Calculated properties

| Crystal | Case | Theory | Remark | Result |
|---|---|---|---|---|
| clean TiN(100) surface | reaction [C8H17S]* + MoO2Cl2 → Cl* + [C8H17S]MoO2Cl* at a full inhibitor layer of 1-octanethiol (bound by OctSH → C8H17S* + ½ H2; 5.6 per nm²), less one molecule per cell,, supercell area of 1.78 nm² | r2SCAN+rVV10 | not checked against measurements; in the adsorbed product the ligand only bridges to the surface; other bonds change too; the reference layer relaxed to a lower form | reaction energy (from the separated reactants to the adsorbed products) -2.72 eV |
| amorphous HfO2 with 6.7 OH per nm² | reaction C8H17S* + H* → OctSH at a full inhibitor layer of 1-octanethiol (bound by OctSH + OH* → C8H17S* + H2O; 4.2 per nm²), 1.19 nm² cell | transition-state theory on optB88-vdW//r2SCAN+rVV10 | r2SCAN+rVV10 missed its lab check on layers' densities and losses; one patch of a glass that a learned potential made | Arrhenius activation energy of the forward reaction (250 °C) 0.51 eV; log10 of the rate constant of the forward reaction in s⁻¹ (250 °C) 8.5; log10 of the reverse rate constant in s⁻¹ (250 °C) 4.3; Arrhenius activation energy of desorption of the gaseous product (250 °C) 1.79 eV; log10 of the rate constant of desorption of the gaseous product in s⁻¹ (250 °C) 2.7 |